{"formula": "W₂MnRh₉", "sg": "No. 123", "xc": "r²SCAN", "main component V_zz of the EFG tensor at W [×10²¹ V/m²]": -0.04, "main component V_zz of the EFG tensor at Mn [×10²¹ V/m²]": 0.97, "manganese electric field gradient (EFG) asymmetry parameter": 0.00, "unsigned quadrupole coupling constant (QCC) of Mn [MHz]": 7.71, "highest Mn NQR frequency [MHz]": 2.31}
{"formula": "K3LiBe2H8", "sg": "P-3m1", "xc": "r²SCAN", "⟨q_Bader⟩(K) [e]": 0.81, "⟨q_Bader⟩(Li) [e]": 0.89, "⟨q_Bader⟩(Be) [e]": 1.61, "⟨q_Bader⟩(H) [e]": -0.82}
{"formula": "NaCaAs", "sg": "No. 216", "xc": "r2SCAN+rVV10 shifted to the HSE06 gap", "589 nm absorption coefficient due to k-conserving transitions [per μm]": 0.00, "limiting efficiency of a 0.5-micrometre-thick solar cell based on the direct absorption spectrum [%]": 13.4}
{"formula": "Sr₃AgAl₃", "sg": "No. 12", "xc": "r²SCAN", "ε″ (interband, 0.5 eV)": 57, "ε″ (interband, 0.75 eV)": 34, "ε″ (interband, 1 eV)": 23, "ε″ (interband, 1.25 eV)": 21, "ε″ (interband, 1.5 eV)": 19, "ε″ (interband, 2 eV)": 13}
{"formula": "ordered Ni₃Ge₀.₇₅Si₀.₂₅", "sg": "No. 123", "xc": "r²SCAN", "bulk modulus B_0 [GPa]": 221}
{"formula": "N₂H₄·H₂O", "sg": "No. 152", "xc": "r2SCAN+rVV10", "⟨q_Bader⟩(O) [e]": -1.31, "⟨q_Bader⟩(N) [e]": -0.80, "⟨q_Bader⟩(H) [e]": 0.48}
{"formula": "Ti₂Ta₄V", "sg": "No. 2", "xc": "r²SCAN", "3d orbital population per Ti atom (occupied states)": 2.9, "occupied Ti 3d band center relative to the Fermi level [eV]": -1.31, "5d orbital population per Ta atom (occupied states)": 4.1, "occupied Ta 5d band center relative to the Fermi level [eV]": -1.75, "3d orbital population per V atom (occupied states)": 3.9, "occupied V 3d band center relative to the Fermi level [eV]": -1.36}
{"formula": "LaAuZnAl₂", "sg": "No. 119", "xc": "r²SCAN", "shear modulus [GPa]": 40.5, "modulus of elasticity [GPa]": 105, "Poisson coefficient": 0.30, "density ρ [g/cm3]": 7.35, "modulus of hydrostatic compression [GPa]": 87.8, "universal anisotropy factor A_U": 0.18}